First-principles data

Q: What does time-dependent LDA give for IrBe2B2 (P4/nmm)?
A: The energy loss at the strongest EEL peak by time-dependent density functional theory is 23.2 eV.